Computed values

Q: What does PBEsol+DMFT give for LaMnGe [P4/nmm, No. 129]?
A: The largest lasting moment of a d shell in the paramagnet is 2.501 μB and the largest instantaneous moment of a d shell is 2.981 μB.